DFT results

HSE06 on r2SCAN geometries gives sulfur on a nitrogen site at a coherent twin boundary (CTB) on (111) in boron nitride (BN) [F-43m] (a rotation twin, charge +1) (remark: not checked against measurements) a dopant segregation energy at the site closest to the fault plane, taken from the side of the polar fault with the lower dopant energy, negative values meaning segregation is favored of -0.096 eV.